With PBEsol, we obtain for BeNa2SnS4 (I-4, #82) an ε(0) of 9.0.
Calculations on CaPd3B (P4mm, #99) with SevenNet-l3i5 (machine-learned potential) yield an elastic tensor component C11 of 183.9 GPa, an elastic tensor component C12 of 81.32 GPa, an elastic tensor component C13 of 121.2 GPa, an elastic tensor component C33 of 165.8 GPa and an elastic tensor component C44 of -7.77 GPa.